Calculated properties

* a-Al₂O₃ on a-In₃GaZn₂O₈, In atom (bonded to 5 O at 2.00 to 2.34 Å; 2.7 Å into the amorphous In3GaZn2O8 from the interface) in a stack: HSE06 (remark: one small model of the interface) intrinsic-atomic-orbital (IAO) charge of In (ground state) 1.25 e
* a-SiO₂ on a-InGaZnO₄, In atom (bonded to 5 O at 2.03 to 2.27 Å; 4.1 Å into the amorphous InGaZnO4 from the interface) in a stack: HSE06 (remark: one small model of the interface) intrinsic-atomic-orbital (IAO) charge of In (ground state) 1.24 e
* amorphous HfO2 on amorphous InGaZnO4, In atom (bonded to 5 O at 2.04 to 2.26 Å; 1.4 Å into the amorphous InGaZnO4 from the interface) in a stack: HSE06 (remark: one small model of the interface) intrinsic-atomic-orbital (IAO) charge of In (ground state) 1.16 e
* amorphous HfO2 on amorphous InGa3Zn2O8, In atom (bonded to 6 O at 2.03 to 2.48 Å; 3.9 Å from the defect's centre; 3.6 Å into the amorphous InGa3Zn2O8 from the interface) at C on O's site with added H (charge +3; 0.7 Å into the amorphous InGa3Zn2O8 from the interface) in a stack: HSE06 (remark: one small model of the interface; includes a wider rearrangement of the stack; atoms move off their sites; a lower structure may be missing) intrinsic-atomic-orbital (IAO) charge of In (ground state) 1.21 e